Simulation summary

When the reaction EtI → C2H4I* + H* (by C-H scission, with the H going to the surface's N; EtI = iodoethane) on bare TiN(100) slab (in-plane cell area 1.16 nm²) is calculated with optB88-vdW//r2SCAN+rVV10 (remark: not checked against measurements), the reaction energy from the separated reactants to the adsorbed products is 0.23 eV.

When the reaction [C6H5N]H* + AlMe2(OiPr) → [C6H5N]AlMe(OiPr)* + CH4 (AlMe2(OiPr) = isopropoxodimethylaluminium) at a full inhibitor layer of aniline (bound by aniline → C6H6N* + ½ H2; 2.7 per nm²) on bare (110) face of tungsten (1.48 nm² slab cell, gas phase at 10 Pa) is calculated with transition-state theory on optB88-vdW//r2SCAN+rVV10 (remark: not checked against measurements; with estimated vibrations), the activation energy for reaction out of the adsorbed state from the Arrhenius equation at 250 °C is 1.30 eV, the log10 of the rate constant from the adsorbed state in s⁻¹ at 250 °C is 0.6, the log10 of the reverse rate constant in s⁻¹ at 250 °C is -1.4, the log10 of the desorption rate constant of the gaseous product in s⁻¹ at 250 °C is 12.5 and the base-10 logarithm of the reactive sticking coefficient, 250 °C is -6.7.

When the reaction [C7H17NO2Si]H* + Hf(NMe2)4 → [C7H17NO2Si]Hf(NMe2)3* + HNMe2 (Hf(NMe2)4 = tetrakis(dimethylamido)hafnium) at a full inhibitor layer of (3-aminopropyl)triethoxysilane (bound by APTES + H* → SiC7H18NO2* + C2H6O; 1.7 per nm²) on OH-terminated amorphous HfO₂ (6.7 OH nm⁻²) (1.19 nm² slab cell, gas phase at 10 Pa) is calculated with transition-state theory on ωB97M-V//r2SCAN+rVV10 (remark: not checked against measurements; one patch of a glass that a learned potential made; with estimated vibrations), the log10 of the site-normalized net reaction rate in s⁻¹ at 150 °C, with competing channels neglected is -0.6, the log10 of the site-normalized net reaction rate in s⁻¹ at 250 °C, with competing channels neglected is -1.1 and the log10 of the site-normalized net reaction rate in s⁻¹ at 350 °C, with competing channels neglected is -2.1.

When the reaction F* + Hf(NEtMe)4 → NEtMe* + HfF(NEtMe)3 (Hf(NEtMe)4 = tetrakis(ethylmethylamido)hafnium) on amorphous SiO₂ with 4.1 × 10¹⁴ F atoms/cm² (in-plane cell area 1.45 nm²) is calculated with ωB97M-V//r2SCAN+rVV10 (remark: not checked against measurements; one patch of a glass that a learned potential made; the slab has a lower form), the reaction energy from the separated reactants to the adsorbed products is -1.45 eV, the ΔE, separated reactants → separated products is -0.73 eV and the desorption energy E_des of the gas-phase product is 0.72 eV.

When the reaction C4H3S* + H2O → thiophene + OH* at a full inhibitor layer of thiophene (bound by thiophene → C4H3S* + ½ H2; 4.7 per nm²) on bare (111) face of copper (in-plane cell area 1.48 nm²) is calculated with RPBE//r2SCAN+rVV10 (remark: r2SCAN+rVV10 missed its lab check on layers' densities and losses; a higher saddle may lie on the way; the reference surface relaxed to a lower form; the surface rearranged as it relaxed), the transition-state level, with the zero of energy at the separated reactants is 1.40 eV.

We ran r2SCAN+rVV10 on tris(acetylacetonato)ruthenium adsorbed on a full inhibitor layer of (dimethylamino)trimethylsilane (bound by SiMe3(NMe2) → SiC5H14N* + ½ H2; 1.9 per nm²), less one molecule per cell, on bare (0001) face of ruthenium (in-plane cell area 1.57 nm²) (remark: not checked against measurements) and found that its E_ads of the molecule (negative = bound) is -1.37 eV.

We ran transition-state theory on rev-vdW-DF2//r2SCAN+rVV10 on the reaction Ru(EtCp)2 → C14H17Ru* + H* (by C-H scission; Ru(EtCp)2 = bis(ethylcyclopentadienyl)ruthenium) at a full inhibitor layer of (dimethylamino)trimethylsilane (bound by SiMe3(NMe2) → SiC5H14N* + ½ H2; 2.0 per nm²) on bare (111) face of rhodium (0.99 nm² slab cell, gas phase at 10 Pa) (remark: not checked against measurements; crowded by its periodic images; its electronic state is in doubt; r2SCAN+rVV10's magnetism here may be an artefact; with estimated vibrations) and found that its activation energy for reaction out of the adsorbed state from the Arrhenius equation at 250 °C is 0.87 eV and its log10 of the rate constant from the adsorbed state in s⁻¹ at 250 °C is 4.6.